First-principles data

We ran DFT-r2SCAN on Ni3InGa3 (P-3m1) and found that its mass density is 8.17 g/cm^3, its energy above the lowest-energy combination of other phases is 87 meV per atom, its cohesive energy E_c is 3.84 eV per atom and its electronic density of states at the Fermi level N(E_F) is 0.31 per eV per atom.
We ran r2SCAN+rVV10 on FeGaSi (Pmmm, #47) and found that its mass density is 6.06 g/cm^3, its energy above the lowest-energy combination of other phases is 159 meV per atom, its cohesive energy E_c is 4.32 eV per atom and its electronic density of states at the Fermi level N(E_F) is 0.44 per eV per atom.
We ran r2SCAN+D4 on LaC₉ (P-3m1, #164) and found that its mass density is 3.93 g/cm^3, its energy above the lowest-energy combination of other phases is 27 meV per atom and its electronic density of states at the Fermi level N(E_F) is 0.23 per eV per atom.
When ZrRu₂ (Fd-3m, #227) is calculated with DFT-r2SCAN, the mass density is 9.91 g/cm^3, the cohesive energy E_c is 6.46 eV per atom and the electronic density of states at the Fermi level N(E_F) is 1.175 per eV per atom.
We ran r2SCAN+rVV10 on NiAs-type MgPo (P63/mmc) and found that its mass density is 6.80 g/cm^3 and its cohesive energy E_c is 2.85 eV per atom. Experimentally, MgPo (P63/mmc) has a density of 6.7 g/cm³ (NiAs type, calculated from lattice parameters).
We ran DFT-r2SCAN on BaLaY₂Pt₄ (Pmmn, #59) and found that its mass density is 10.35 g/cm^3, its energy above the lowest-energy combination of other phases is 34 meV per atom, its cohesive energy E_c is 5.80 eV per atom and its electronic density of states at the Fermi level N(E_F) is 0.57 per eV per atom.
We ran r2SCAN+rVV10 on SbAs₇O₂₀ (P1, #1) and found that its mass density is 4.58 g/cm^3, its energy above the lowest-energy combination of other phases is 2 meV per atom and its cohesive energy E_c is 4.20 eV per atom.
We ran DFT-r2SCAN on Tl₃InSn₃O₁₂ (P-1, #2) and found that its mass density is 8.69 g/cm^3, its energy above the lowest-energy combination of other phases is 50 meV per atom and its cohesive energy E_c is 4.15 eV per atom.
When vysotskite (palladium monosulfide) is calculated with DFT-r2SCAN, the mass density is 6.61 g/cm^3, the energy above the lowest-energy combination of other phases is -128 meV per atom and the cohesive energy E_c is 3.99 eV per atom. Measurements on it find a density of 6.6 g/cm³ (tetragonal, 298.15 K) and a cohesive energy of 724 kJ/mol (heats of formation).
We ran DFT-r2SCAN on zinc orthoperiodate (Zn₅I₂O₁₂) (R3, #146) and found that its mass density is 6.33 g/cm^3, its energy above the lowest-energy combination of other phases is 24 meV per atom and its cohesive energy E_c is 3.29 eV per atom.
When HfZrAg₂ (P4mm, #99) is calculated with DFT-r2SCAN, the mass density is 10.25 g/cm^3, the cohesive energy E_c is 4.56 eV per atom and the electronic density of states at the Fermi level N(E_F) is 0.54 per eV per atom.
When Cs₉SbTe₃ (Pm-3m, #221) is calculated with r2SCAN+rVV10, the mass density is 3.97 g/cm^3, the energy above the lowest-energy combination of other phases is 43 meV per atom and the cohesive energy E_c is 2.34 eV per atom.